Simulation summary

formula  space group  system  method  remark  oxygen-17 quadrupole coupling constant (QCC) [MHz]  ∫(ρ↑ − ρ↓) dV over the atom's Voronoi cell [electrons]
ZnGaInO4  P2/m  V_In-H_i associate, Ga and Zn ordered in rows, charge -1, spin 1/2, on the In site with 6 O at a mean 2.19 Å, about Cs symmetry, nucleus: O with 1 Zn at 2.02 Å and 2 In at 2.22 to 2.23 Å, with the most spin  r2SCAN on HSE06 geometries  -  -12.2  0.790
α-quartz SiO2  -  Al_Si-As_Si associate, charge -1, spin 1/2, about C1 symmetry, nucleus: O with 1 As at 1.69 Å and 1 Al at 1.75 Å, 1.69 Å from the atom with the most spin  r2SCAN on HSE06 geometries  this charge is never the stable one  -7.67  0.059
monoclinic HfO2  -  Sn_Hf-V_O associate, charge +1, spin 1/2, on the O site with 3 Hf at a mean 2.08 Å, about C1 symmetry, nucleus: O with 3 Hf at 2.12 to 2.23 Å and 1 Sn at 2.27 Å, 2.27 Å from the atom with the most spin  r2SCAN on HSE06 geometries  this charge is never the stable one  -1.99  0.053
theta-Al2O3  -  F_O, charge 0, spin 1/2, on the O site with 3 Al at a mean 1.79 Å, about Cs symmetry, nucleus: O with 3 Al at 1.75 to 1.87 Å, 1.75 Å from the atom with the most spin, mean of 2 alike  r2SCAN on HSE06 geometries  this charge is never the stable one  2.54  0.051